According to r²SCAN, an O atom (bonded to 1 Ga and 2 Zn; 3.18 Å from the defect) at an O vacancy holding two H (charge +2; as one H on metal and a hydroxyl; the missing O was bonded to 2 Ga and 1 Zn; nearest metals Zn at 1.7 Å, Ga at 1.8 Å, Ga at 3.1 Å, Ga at 3.3 Å and Ga at 3.3 Å) in amorphous Ga-Zn mixed oxide with a molar Ga-to-Zn ratio of 2:1 (remark: such values missed their lab check; a learned potential made the glass; includes a lasting rearrangement of the glass) has a C_Q(¹⁷O) of -3.57 MHz and an EFG asymmetry parameter η of 0.89.

According to r²SCAN, O_i in Ti3SiC2 (P6_3/mmc) (O takes a site of C and pushes that atom out, under 1 bar each of H2O and H2, if no compound forms) (remark: not checked against measurements; the lowest interstitial has a host atom off its site, which may take a high barrier to reach; beyond the dilute limit, so only a formal value) has a log10 of the equilibrium concentration of dissolved O in atoms per host atom at 100 °C of 3.9, a log10 of the equilibrium concentration of dissolved O in atoms per host atom at 400 °C of 1.3 and a log10 of the equilibrium concentration of dissolved O in atoms per host atom at 800 °C of 0.2.

At the HSE06 (partly with r²SCAN force constants) + T-matrix level, Se on Ge's site in diamond-cubic Ge (Fd-3m) (charge +1, 1 unpaired electron) (remark: not checked against measurements; leaves out scattering by the defect's spin or reorientation; from a small supercell, whose images affect the defect strongly) shows a lowest phonon resonance frequency (sharp or broad resonance) in the scattering phase shifts of 4.6 THz.

At the r²SCAN+rVV10//rev-vdW-DF2 level, the reaction SiH3CH3* → CH3* + SiH3* on Si-terminated TaSi2(10-12) precovered with 3.9 N(CH3)2 per nm² (1.53 nm² cell) (remark: the same calculation in rev-vdW-DF2 missed its lab check on clean surfaces' barriers; the layer rearranges into a higher form than its reference, and a lower one may exist; only an estimate, as no saddle converged) shows an energy of the activated complex relative to the reactant in the gas phase of 1.95 eV.

According to rev-vdW-DF2, the reaction acac* + CH3OH* → Hacac* + CH3O* on Rh(100) (Hacac: acetylacetone (enol), acac: acetylacetonate) (remark: not checked against measurements) has a ΔE_rxn (species adsorbed separately) of -0.39 eV.

According to r²SCAN+rVV10, Mg,W-codoped polar orthorhombic HfO2 (Pca2₁) with 6.25% Mg and 6.25% W on the cation sites (stress-free, one quasi-random Hf28Mg2W2O64 cell, uniform polarization reversal with oxygen crossing the cation planes, through Pbcm) has a volume per cation site at the transition state of 32.10 Å³ and a calculated Eg (at the transition state) of 2.82 eV.

According to r²SCAN, an O atom (bonded to 2 In and 2 Zn; 3.98 Å from the defect) at interstitial H (charge -1; as H on metal; nearest metals In at 1.9 Å, In at 2.0 Å, In at 2.6 Å, In at 3.2 Å and In at 3.5 Å) in amorphous In-Zn mixed oxide with a molar In-to-Zn ratio of 1:1 (remark: such values missed their lab check; a learned potential made the glass; usually not the lowest form at this charge) has a C_Q(¹⁷O) of 1.35 MHz and an EFG asymmetry parameter η of 0.42.

At the r²SCAN on r²SCAN+rVV10 geometries level, reacted Hf(NEtMe)4 (turned into C12H33HfN4 (with H from the slab, on O)) on β-Si3N4(0001) with 6.0 OH and 6.0 NH per nm² (coverage 0.67 per nm²) (remark: the surface is metastable, as it has a lower form; other products may be lower) shows a vacuum level with the adsorbate relative to that of the adsorbate-free surface of -1.01 eV.

According to ωB97M-V//ωB97X-D3(BJ), gaseous MoO2H(iPr-amd) (name: (N,N'-diisopropylacetamidinato)hydridodioxomolybdenum) has a contribution of molybdenum 4d atomic orbitals to the molecular orbital holding the excess electron in the relaxed anion of 68 %, a contribution of oxygen 2p atomic orbitals to the molecular orbital holding the excess electron in the relaxed anion of 18 %, a contribution of carbon 2p atomic orbitals to the molecular orbital holding the excess electron in the relaxed anion of 5 %, a proportion of the added electron's orbital lying outside the occupied shells of the free atoms at the optimized anion geometry of 5 % and a root-mean-square (RMS) radius of the orbital occupied by the extra electron in the geometry-optimized anion of 1.6 Å.

At the r²SCAN level, an added helium atom in amorphous Ta4N5 (in one cell, at the highest saddle of the easiest endless path, with nearby atoms N 1.95, N 1.96, Ta 2.15, N 2.19, N 2.23, Ta 2.28, Ta 2.63, Ta 2.71 Å away) (remark: a learned potential made the glass; no mode is imaginary here, as the unstable one also moves the host) shows a frequency of the lowest of three localized He vibrations with the host held fixed of 186 cm-1, a partial-Hessian vibrational frequency (only the He atom displaced, middle of three modes) of 555 cm-1 and a ν_max of the three He modes (host fixed) of 974 cm-1.

According to r²SCAN, C on O's site next to Ta on Hf's site in monoclinic HfO2 (P21/c) (charge +3, on the O site with 3 Hf at 2.04 to 2.14 Å, atom: Ta with 6 O at 1.96 to 2.29 Å and 1 C at 2.03 Å, part of the defect) has a ground-state Bader charge of Ta of 2.68 e.

According to HSE06+D3(BJ), V_Se with an added H in the near-interface region of amorphous Al2O3 on a WSe2 monolayer (1.6 Å into the monolayer WSe2 from interface 1) (remark: one site in one model; one charge is only metastable; the glass itself may hold the carrier; includes a wider rearrangement of the stack; this method missed its lab check) has a CTL (-1/-2) referenced to the VBM of single-layer WSe2 of 2.00 eV.

According to ωB97M-V//ωB97X-D3(BJ), the gas-phase dissociation Ti(NMe2)3(SMe) → Ti(NMe2)3 + SMe (remark: not checked against measurements) has a bond strength (BDE, 0 K) of 3.23 eV.

At the HSE06 level, Co on Zr's site in monoclinic ZrO2 (P21/c) (charge -1, spin 2, about C1 symmetry, nucleus: O with 1 Co at 1.89 Å and 2 Zr at 2.06 to 2.16 Å, 1.89 Å from the atom with the most spin) shows a smallest-magnitude principal value of the ¹⁷O hyperfine tensor of -13.5 MHz, an intermediate-magnitude principal value of the ¹⁷O hyperfine tensor of -16.7 MHz, a ¹⁷O A-tensor eigenvalue of largest magnitude of -27.6 MHz and a core spin-polarisation contribution to A_iso(¹⁷O) of 7.29 MHz.

According to HSE06 on r²SCAN geometries, an O atom (bonded to 2 In and 1 Ga; 3.07 Å from the defect) at an O vacancy (charge +2; the missing O was bonded to 4 In; nearest metals In at 2.3 Å, In at 2.4 Å, In at 2.5 Å, In at 2.8 Å and In at 3.0 Å) in amorphous In-Ga mixed oxide with a molar In-to-Ga ratio of 2:1 (remark: such values missed their lab check; a learned potential made the glass) has a C_Q(¹⁷O) of 6.24 MHz.

At the r²SCAN level, interstitial H in CoSi (P213) (most stable site, H next to 3 Co and 3 Si) shows a QTAIM atomic charge q(H) of -0.27 e and a volume of the H atom's Bader basin of 2.7 Å³.